DFT results

formula; case; method; remark; isotropic ⁶⁹Ga hyperfine coupling a [MHz]; axial ⁶⁹Ga hyperfine coupling b (A∥ = a + 2b) [MHz]
gallium nitride (GaN); N_i–Fe_Ga pair, charge -1, spin 3/2, about Cs symmetry, nucleus: Ga with 5 N at 1.92 to 2.03 Å, 3.17 Å from the atom with the most spin; DD-PBE0 on HSE06 geometries; the isotropic part lacks core polarization; 11.8; 0.93